First-principles data

compound & space group & functional & theoretical E_gap [eV] \\
\hline
K₂Na₂F₅ & #12 & r²SCAN & 1.2 \\
C₅H₈N₄O₂ & #29 & HSE06 & 6.4 \\
Au2PuCl6 & C2/c & r²SCAN+rVV10 & 0.0 \\
SrCaVF₆ & #163 & HSE06 & 3.4 \\
Ba₃La₃ScTe₈ & #166 & HSE06 & 0.0 \\
AcTeF & #187 & HSE06 & 1.8 \\
CsPTeO₅ & #2 & HSE06 & 5.3 \\
YbCO3 & Pmmn & HSE06 & 3.3 \\
Na₃CaB₅O₁₀ & #2 & HSE06 & 6.2 \\
AlAs₃S₅Cl₄ & #11 & HSE06 & 3.1 \\
C₁₃H₉N₃O₄Se & #2 & HSE06 & 3.1 \\
TiP₄O₁₂ & #15 & HSE06 & 4.2 \\
barium imide & #63 & HSE06 & 2.4 \\
barium tritelluride & #25 & HSE06 & 0.0 \\
Ba₃Ca & #225 & r²SCAN & 0.0 \\
PdZn₂Al₆ & #71 & r²SCAN & 0.0 \\